First-principles data

[PBEsol] Hg₅Mn₂ (P4/mbm, #127), (100) slab, thickness t = 4.9 Å: E_vac − E_F = 4.28 eV
[r²SCAN+SOC] SnZr₂ (Pnma, #62), (001) slab, thickness t = 4.6 Å: E_vac − E_F = 4.23 eV
[PBEsol] Cu₃Ir (P4/nmm, #129), (100) slab, thickness t = 4.0 Å: E_vac − E_F = 4.73 eV
[HSE06] Al₂Pd (Fm3̄m, #225), (110) slab, thickness t = 10.4 Å: E_vac − E_F = 4.51 eV
[r²SCAN] GeHgSb₂ (I4̄2d, #122), (110) slab, thickness t = 6.7 Å: E_vac − E_F = 4.83 eV
[PBEsol] Mg₂Rh (P6̄2m, #189), (101̄0) slab, thickness t = 19.4 Å: E_vac − E_F = 3.82 eV
[PBEsol] Ni₂PPd (Cmcm, #63), (001) slab, thickness t = 6.5 Å: E_vac − E_F = 4.12 eV
[r²SCAN] Cu₅Sb (C2/m, #12), (010) slab, thickness t = 7.5 Å: E_vac − E_F = 4.42 eV
[PBEsol] MnTa₄ (I4/m, #87), (110) slab, thickness t = 15.3 Å: E_vac − E_F = 4.14 eV
[HSE06] Cu₄PdPt₅ (P4/mmm, #123), (110) slab, thickness t = 5.8 Å: E_vac − E_F = 5.21 eV
[r²SCAN] Mn4ZnGaC2 (P-6m2), (11-20) surface, 4.3 Å film (remark: doubtful): E_vac − E_F = 4.10 eV
[r²SCAN] NbRhCoGa (F-43m), (110) surface, 8.6 Å film (remark: doubtful): E_vac − E_F = 4.51 eV
[rev-vdW-DF2] Ba₂LaO₃ (Immm, #71), (001) slab, thickness t = 11.5 Å: E_vac − E_F = 2.70 eV
[optB86b-vdW] BiCoZr₃ (P2₁/m, #11), (100) slab, thickness t = 13.5 Å: E_vac − E_F = 3.84 eV
[r²SCAN+SOC] Mo₂NbTa (P4/mmm, #123), (110) slab, thickness t = 9.0 Å: E_vac − E_F = 4.57 eV
[HISS] CuRu₄Ti₅ (P4/m, #83), (110) slab, thickness t = 14.4 Å: E_vac − E_F = 3.82 eV
[TM] Ir₂LaScTi (I4̄m2, #119), (100) slab, thickness t = 4.3 Å: E_vac − E_F = 3.09 eV
[PBEsol] AuRh₂Y₄, (101̄1)-cut slab, with a thickness of about 12 Å, orientation given in the ordered crystal's own axes: E_vac − E_F = 3.00 eV
[PBEsol] Ga₂MnPd (P4/mmm, #123), (110) slab, thickness t = 7.9 Å: E_vac − E_F = 4.75 eV
[PBEsol] Al₆Cu₃Sr₂, (101̄0)-cut slab, film thickness ~13 Å, plane indexed on the ordered lattice, Ni replacing the outermost Cu atoms: E_vac − E_F = 3.03 eV
[HSE06] Sc5HfN6 (C2/m), (010) surface, 14.2 Å film: E_vac − E_F = 1.93 eV
[HSE06] Rh₂Sn₂Sr (P4/nmm, #129), (100) slab, thickness t = 9.0 Å: E_vac − E_F = 3.78 eV
[r²SCAN+rVV10] LaNiGeN (P4/nmm), (100) surface, 5.7 Å film: E_vac − E_F = 3.02 eV
[PBEsol] Ti2NbMoC4 (R-3m), (11-20) surface, 6.1 Å film: E_vac − E_F = 4.05 eV
[mBEEF] In₂NiY (Cmcm, #63), (001) slab, thickness t = 14.5 Å: E_vac − E_F = 4.22 eV
[HSE06] PdSi₂Y₃Zn₃ (P6̄2m, #189), (101̄0) slab, thickness t = 17.6 Å: E_vac − E_F = 2.99 eV
[r²SCAN+D3(BJ)+SOC] NbPtS₂Se₂ (Pm, #6), ultrathin sheet, 5 ML (remark: doubtful): E_vac − E_F = 5.15 eV
[LDA] OsSbTa (F4̄3m, #216), (110) slab, thickness t = 10.9 Å: E_vac − E_F = 4.58 eV
[r²SCAN] NiTi₂Zn₅ (I4/mmm, #139), (100) slab, thickness t = 9.6 Å (remark: doubtful): E_vac − E_F = 4.11 eV
[r²SCAN] YHfN2 (R-3m), (11-20) surface, 8.2 Å film: E_vac − E_F = 2.83 eV
[r²SCAN+SOC] AlPb₂Ti₅ (I4/mcm, #140), (101) slab, thickness t = 6.9 Å: E_vac − E_F = 3.75 eV
[PBEsol] V5W4Ru, (101) film, about 9 Å thick ({510} on the underlying cubic axes), with Nb for the outermost V: E_vac − E_F = 3.89 eV